First-principles data

compound & system & functional & remark & transition-state energy (relative to the separated reactants) [eV] & activation barrier (from the adsorbed state) [eV] \\
\hline
amorphous SiO2 with 4.1 OH per 100 Å² of surface & reaction O-[C5H13O2Si]* + MoCl5 → O-MoCl4* + [C5H13O2Si]Cl at a full inhibitor layer of trimethoxy(propyl)silane (bound by Si(nPr)(OMe)3 + H* → SiC5H13O2* + CH4O; 2.8 per nm²), 1.45 nm² surface unit cell & rev-vdW-DF2//r2SCAN+rVV10 & not checked against measurements; an unconfirmed saddle; one patch of a glass that a learned potential made; the slab has a lower form & 1.90 & 2.38 \\